We ran one-shot HSE06 on r2SCAN+rVV10 orbitals and geometries on an isolated slab with 6 metal-atom layers built from bulk ferroelectric Pca21 Hf₀.₅Zr₀.₅O₂ in the (001) orientation (c-axis polar, Hf and Zr planes alternating, (1×2) cell, 2 OH⁻ adsorbed at the positive polar face and 2 H⁺ at the negative polar face, 2 Sc substituted for Hf and 1 O vacancy in each 53 Å² cell, dopants in the first cation layer of the positive polar face) (remark: not checked against measurements; includes a lasting rearrangement of the host) and found that its Sc doping energy relative to bixbyite Sc₂O₃ as reactant and monoclinic HfO₂ as product is 0.031 eV per Sc.